First-principles data

DFT (LDA) run on PbAg₃ (space group Fm3̄m) (remark: doubtful: the cell and its end members may not have kept one structure) finished: alloy formation energy referenced to the Im3̄m phases of lead and silver = 78.04 meV atom⁻¹
DFT-PBEsol run on ordered Mg₀.₇₅Zn₀.₂₅O (space group R3̄m), (112̄0) surface plane, 7.5 Å thick film finished: electron affinity = 3.28 eV
DFT-PBEsol run on NiPdSi₂ (space group Pmn2₁), Ag_Pd, 1 of 8 replaced finished: substitution energy E_sub = 2.16 eV
DFT-PBEsol run on TiZr₂Hf₂N₅ (space group Immm) finished: V/N = 11.2 A^3/atom